First-principles data

Formula & Space group & Case & measured & Theory & Remark & Calculated bandgap energy [eV] \\
\hline
rhombohedral CoLa$_2$Ba & #160 & (11-20) face, slab thickness = 6.1 Å & - & HSEsol & - & 0.00 \\
orthorhombic CoNb$_6$Ta$_2$ & #71 & - & - & DFT-HSE06 & - & 0.00 \\
tetragonal Pt$_5$Ir$_4$ & #139 & (100) face, slab thickness = 8.2 Å & - & DFT-PBEsol & - & 0.00 \\
trigonal Ga$_2$Au$_2$ScY & #164 & - & - & optB88-vdW & - & 0.00 \\
trigonal Fe$_2$Te & #164 & free-standing 2D crystal, 2 layers thick & - & rVV10 & - & 0.00 \\
hexagonal Sn$_2$Pd$_6$Si & #189 & (10-10) face, slab thickness = 18.0 Å & - & DFT-HSE06 & - & 0.00 \\
orthorhombic WTaSe$_4$ & #51 & - & - & DFT-HSE06 & - & 0.00 \\
orthorhombic Ga$_5$PSb$_4$ & #44 & - & - & DFT-HSE06 & - & 0.72 \\
cubic CuMoTi$_2$ & #225 & (110) face, slab thickness = 4.3 Å & - & DFT-HSE06 & - & 0.00 \\
monoclinic Hf$_5$S$_7$Se$_3$ & #8 & - & - & HISS & - & 1.94 \\
monoclinic La$_2$S$_3$ & #12 & (010) face, slab thickness = 18.9 Å & bulk La2S3 (phase not stated): band gap 2.7 eV & DFT-PBEsol & - & 2.08 \\
monoclinic BiSrO$_2$Br & #11 & (010) face, slab thickness = 6.4 Å & - & DFT-HSE06 & doubtful: the cell's symmetry or starting geometry may have kept it from a lower structure & 4.26 \\